{"formula": "monoclinic Ac2GaN3", "sg": "C2/c, No. 15", "xc": "r²SCAN", "calculated band gap [eV]": 2.13}
{"formula": "Ni3CoTe8", "sg": "P-3m1", "xc": "r²SCAN", "net magnetic moment [μB/atom]": 0.00}
{"formula": "tetragonal Mo3HSF23", "sg": "P42mc, No. 105", "xc": "optB86b-vdW", "density [g/cm³]": 2.65, "energy above competing phases [meV/atom]": 65}
{"formula": "tetragonal GaClF2", "sg": "P4212, No. 90", "xc": "HSE06+D3", "calculated least direct gap [eV]": 3.97, "density [g/cm³]": 3.38}
{"formula": "HoErTaB6", "sg": "P-6m2", "case": "(10-10) surface", "xc": "r²SCAN+rVV10", "surface energy [J/m2]": 2.69}
{"formula": "monoclinic Cs4Li4Cu2Ga2Se5S3 (100) surface", "sg": "C2, No. 5", "xc": "r²SCAN", "surface energy [J/m2]": 0.41}
{"formula": "hexagonal KMg3SbTe2", "sg": "P63mc, No. 186", "xc": "r²SCAN", "net magnetic moment [μB/atom]": 0.00}
{"formula": "cubic Sr3B2N4 (321) surface", "sg": "Pm-3m, No. 221", "xc": "r²SCAN", "remark": "may be polar", "surface energy [J/m2]": 1.17}
{"formula": "tetragonal CuBe2GaTe4", "sg": "I-4, No. 82", "case": "H interstitial", "xc": "r²SCAN+rVV10, against HSE06's band edges", "defect's donor level, below the conduction-band bottom [eV]": 0.86, "defect's acceptor level, above the valence-band top [eV]": 0.75, "defect's deepest level, from the nearer band edge [eV]": 0.75, "formation energy of interstitial H⁺ at the valence-band top [eV]": 1.35}
{"formula": "Cu4Mg3TeO8", "sg": "C2/m", "xc": "HSE06", "formation energy [eV/atom]": -1.51}
{"formula": "tetragonal Ca2Cu2Si (101) surface", "sg": "I4/mmm, No. 139", "xc": "r²SCAN", "work function [eV]": 2.93}
{"formula": "W2C", "sg": "Pnnm", "xc": "r²SCAN", "shear modulus [GPa]": 177, "Young's modulus [GPa]": 454, "experimental value": "W2C (Fe2N type): Young's modulus 421 GPa"}
{"formula": "Al31Ge2Sb15As16", "sg": "P1", "xc": "HSEsol", "volume [Å³/atom]": 25.3}
{"formula": "monoclinic Sn2AsTe", "sg": "P2/m, No. 10", "xc": "RPBE", "remark": "on (001)", "potential of zero charge in RPBE [V]": 0.08, "double layer's capacitance in RPBE [μF/cm²]": 14.1}
{"formula": "Mg4As2O", "sg": "I4/mmm", "case": "start: r²SCAN", "xc": "GW (G₀W₀@r²SCAN)", "calculated band gap [eV]": 2.40}
{"formula": "hexagonal LiNiSn", "sg": "P63/mmc, No. 194", "xc": "r²SCAN", "formation energy [eV/atom]": -0.29}
{"formula": "tetragonal Cs10Ge4Te3", "sg": "P-42m, No. 111", "xc": "r²SCAN+rVV10", "volume [Å³/atom]": 47.5}
{"formula": "orthorhombic MnFe2Al2 (100) surface", "sg": "Cmmm, No. 65", "xc": "r²SCAN", "surface energy [J/m2]": 1.60}
{"formula": "ThPa2Te9", "sg": "Pbcn", "xc": "optB86b-vdW", "volume [Å³/atom]": 33.7}
{"formula": "Ca4Mg3Zn8Os(CO3)16", "sg": "R-3", "case": "no spin", "xc": "r²SCAN", "volume [Å³/atom]": 10.0}
{"formula": "cubic MnFeSi2", "sg": "Fm-3m, No. 225", "xc": "r²SCAN", "volume [Å³/atom]": 10.3}
{"formula": "trigonal LiZn2Ta2F15", "sg": "P3c1, No. 158", "xc": "r²SCAN", "density [g/cm³]": 5.11, "energy above competing phases [meV/atom]": 38, "cohesive energy [eV/atom]": 4.87}
{"formula": "hexagonal CaAs", "sg": "P-62m, No. 189", "xc": "r²SCAN", "net magnetic moment [μB/atom]": 0.00}
{"formula": "hexagonal Ni7Cu4Zn", "sg": "P63, No. 173", "xc": "r²SCAN", "density [g/cm³]": 9.20, "energy above competing phases [meV/atom]": 44, "cohesive energy [eV/atom]": 4.13, "states at Fermi level [per eV per atom]": 0.98}
{"formula": "tetragonal Zr4TiAgIn2", "sg": "I4/mcm, No. 140", "xc": "r²SCAN", "formation energy [eV/atom]": -0.22}
{"formula": "ZrTaSi3S", "sg": "Cmcm", "xc": "r²SCAN", "formation energy [eV/atom]": -0.80}
{"formula": "GaP6N11", "sg": "Cm", "xc": "r²SCAN+rVV10", "volume [Å³/atom]": 9.9}
{"formula": "rhombohedral YAlSe2", "sg": "R-3m, No. 166", "xc": "HSE06", "calculated band gap [eV]": 0.10}
{"formula": "tetragonal Y8ZrN11", "sg": "P4/mmm, No. 123", "xc": "r²SCAN", "net magnetic moment [μB/atom]": 0.00}
{"formula": "trigonal In3W4Se11", "sg": "P321, No. 150", "xc": "vdW-DF3-opt2", "formation energy [eV/atom]": -0.51}
{"formula": "SrMnHf2S6", "sg": "C2/m", "xc": "r²SCAN", "bulk modulus [GPa]": 44}
{"formula": "trigonal Ba3Nb2VO9 (01-12) surface", "sg": "P-3m1, No. 164", "case": "slab: large", "xc": "the study of adsorption in HSE06+D4 (starting from r²SCAN's structures)", "adsorption energy of CO by HSE06+D4 [eV]": -1.05}